Calculated properties

1. AuInTe2 [P1], +1.6% biaxial strain in the (001) plane, other dimensions held: DFT (r2SCAN) mean nearest-neighbour (NN) spacing 2.695 Å, minimum first-shell distance around In 2.830 Å, distance from indium to the furthest atom in its first coordination sphere 2.976 Å
2. Si3GeO8 [P1]: hybrid DFT (HSE06) (remark: doubtful: two programs disagree under PBEsol) mean nearest-neighbour (NN) spacing 1.621 Å, mean bond length at the Ge site for 4-fold coordination 1.729 Å
3. stannite-type Cu2HgSnSe4, +3% shear strain between [001] and [110]: DFT (r2SCAN) mean nearest-neighbour (NN) spacing 2.469 Å, minimum first-shell distance around Se 2.414 Å, distance from selenium to the furthest atom in its first coordination sphere 2.692 Å
4. Mg3Cu2In [P4/mmm], on the lattice of Mg3Pd2In: DFT (r2SCAN) mean nearest-neighbour (NN) spacing 2.795 Å, ⟨dNN⟩ (Cu site, 13-fold coordination) 2.887 Å
5. BaPdAgCd [R3m], on the lattice of BaPdAgIn: DFT (r2SCAN) mean nearest-neighbour (NN) spacing 2.899 Å, ⟨dNN⟩ (Cd site, 6-fold coordination) 2.789 Å
6. Ge2As2Te5 [P-3m1], -2.25% uniaxial strain along [11-20], other dimensions held: r²SCAN+rVV10 mean nearest-neighbour (NN) spacing 2.858 Å, minimum first-shell distance around As 2.798 Å, distance from arsenic to the furthest atom in its first coordination sphere 3.002 Å
7. InPO4 [Cmmm], +5.4% shear strain between [010] and [100]: hybrid DFT (HSE06) mean nearest-neighbour (NN) spacing 1.763 Å, minimum first-shell distance around P 1.627 Å, distance from phosphorus to the furthest atom in its first coordination sphere 1.816 Å
8. GaAl3N4 [P-4m2], -3.6% biaxial strain in the (001) plane, other dimensions held: DFT (r2SCAN) mean nearest-neighbour (NN) spacing 1.852 Å, minimum first-shell distance around Al 1.842 Å, distance from aluminum to the furthest atom in its first coordination sphere 1.850 Å
9. Mn2P [I4/mcm], +3.6% shear strain between [001] and [110]: DFT (r2SCAN) mean nearest-neighbour (NN) spacing 2.240 Å, minimum first-shell distance around P 2.235 Å, distance from phosphorus to the furthest atom in its first coordination sphere 2.404 Å
10. AuCu2SbS4 [I-42m], +2% uniaxial strain along [001], other dimensions held: DFT (r2SCAN) mean nearest-neighbour (NN) spacing 2.353 Å, minimum first-shell distance around Au 2.509 Å, distance from gold to the furthest atom in its first coordination sphere 2.509 Å
11. TaPt2Ag [I4/mmm], on the lattice of HfPt2Ag: DFT (r2SCAN) mean nearest-neighbour (NN) spacing 2.844 Å, ⟨dNN⟩ (Ta site, 12-fold coordination) 2.862 Å
12. CsCl-type RuAl, +4.5% shear strain between [001] and [110]: DFT (r2SCAN) mean nearest-neighbour (NN) spacing 2.528 Å, minimum first-shell distance around Ru 2.528 Å, distance from ruthenium to the furthest atom in its first coordination sphere 2.637 Å
13. Ti6O [P-31m], +2% biaxial strain in the (11-20) plane, other dimensions held: DFT (r2SCAN) mean nearest-neighbour (NN) spacing 2.108 Å, minimum first-shell distance around Ti 2.095 Å, distance from titanium to the furthest atom in its first coordination sphere 2.119 Å
14. CoTaO3 [R-3], on the lattice of CoVO3: DFT (r2SCAN) mean nearest-neighbour (NN) spacing 1.939 Å, ⟨dNN⟩ (Ta site, 6-fold coordination) 1.987 Å
15. CdHg2Se2Te [Imm2], on the lattice of MgHg2Se2Te: DFT-PBEsol mean nearest-neighbour (NN) spacing 2.655 Å, ⟨dNN⟩ (Cd site, 4-fold coordination) 2.697 Å
16. TaNi2Si2 [I4/mmm], on the lattice of HfNi2Si2: DFT (r2SCAN) mean nearest-neighbour (NN) spacing 2.369 Å, ⟨dNN⟩ (Ta site, 16-fold coordination) 2.955 Å
17. Sc2O2Se [P-3m1], on the lattice of Sc2O2S: DFT (r2SCAN) mean nearest-neighbour (NN) spacing 2.229 Å, ⟨dNN⟩ (Se site, 6-fold coordination) 2.747 Å
18. Ba2Zn4AlGaGe2 [Amm2], on the lattice of Ba2Zn4AlGaSn2: DFT (r2SCAN) mean nearest-neighbour (NN) spacing 2.866 Å, ⟨dNN⟩ (Ge site, 5-fold coordination) 2.740 Å
19. LaGaSi [P-6m2]: DFT (r2SCAN) (remark: doubtful: two programs disagree under PBEsol) mean nearest-neighbour (NN) spacing 2.702 Å, cell parameter a 4.173 Å, unit-cell parameter c 4.472 Å, ⟨dNN⟩ (Ga site, 3-fold coordination) 2.409 Å
20. Ba2AlVO6 [Fm-3m], on the lattice of Sr2AlVO6: DFT-PBEsol mean nearest-neighbour (NN) spacing 2.040 Å, ⟨dNN⟩ (Ba site, 12-fold coordination) 2.679 Å
21. CsBr [P63/mmc], on the lattice of CsI: hybrid DFT (HSE06) mean nearest-neighbour (NN) spacing 3.913 Å, ⟨dNN⟩ (Br site, 6-fold coordination) 3.913 Å
22. NbLiCu4 [F-43m], on the lattice of NbPdCu4: DFT (r2SCAN) mean nearest-neighbour (NN) spacing 2.524 Å, ⟨dNN⟩ (Li site, 16-fold coordination) 2.835 Å
23. CsAlF4 [P4/mmm], on the lattice of RbAlF4: hybrid DFT (HSE06) mean nearest-neighbour (NN) spacing 1.978 Å, ⟨dNN⟩ (Cs site, 8-fold coordination) 2.964 Å
24. Hf2GeN4 [I-42d], +2.4% uniaxial strain along [001], other dimensions held: DFT (r2SCAN) mean nearest-neighbour (NN) spacing 1.920 Å, minimum first-shell distance around N 1.860 Å, distance from nitrogen to the furthest atom in its first coordination sphere 2.174 Å